DFT results

[r2SCAN meta-GGA] Al2 Cu4 Mg1 Sc1 [P4/mmm]: absorption of a small sphere in water (400 to 700 nm) = 18 μm²/μm³, absorption of a small sphere in water (700 to 1350 nm) = 4.9 μm²/μm³
[r2SCAN meta-GGA] Ni4 P4 Sr3 [Immm]: absorption of a small sphere in water (400 to 700 nm) = 25 μm²/μm³, absorption of a small sphere in water (700 to 1350 nm) = 8.0 μm²/μm³
[r2SCAN meta-GGA] B1 DyAs: absorption of a small sphere in water (400 to 700 nm) = 12 μm²/μm³, absorption of a small sphere in water (700 to 1350 nm) = 4.4 μm²/μm³
[r2SCAN meta-GGA] Al1 Ca6 Zn5 [Cmmm]: absorption of a small sphere in water (400 to 700 nm) = 29 μm²/μm³, absorption of a small sphere in water (700 to 1350 nm) = 7.9 μm²/μm³
[r2SCAN meta-GGA] Er1 Ge1 Ru1 [Pnma]: absorption of a small sphere in water (400 to 700 nm) = 15 μm²/μm³, absorption of a small sphere in water (700 to 1350 nm) = 5.4 μm²/μm³
[r2SCAN meta-GGA] Ag4 Al1 Ga3 Sr2 [P-4m2]: absorption of a small sphere in water (400 to 700 nm) = 31 μm²/μm³, absorption of a small sphere in water (700 to 1350 nm) = 4.2 μm²/μm³
[r2SCAN meta-GGA] Nb2Fe3Zn [P63/mmc]: absorption of a small sphere in water (400 to 700 nm) = 12 μm²/μm³, absorption of a small sphere in water (700 to 1350 nm) = 3.7 μm²/μm³
[r2SCAN meta-GGA] TiPt5Si [P4/mmm]: absorption of a small sphere in water (400 to 700 nm) = 6.8 μm²/μm³, absorption of a small sphere in water (700 to 1350 nm) = 2.2 μm²/μm³